Ag1 B1 Pt2 [Cmcm] by r2SCAN => reflectance (450 nm) 55 %, reflectance (550 nm) 55 %, reflectance (633 nm) 58 %, reflectance (650 nm) 58 %
Cu2 Pa1 Rb2 Se4 [C2/m] by r2SCAN+rVV10 => energy above hull 0.0 meV/atom, cohesive energy 4.26 eV/atom, density 5.97 g/cm³, formation energy with spin-orbit coupling -1.190 eV/atom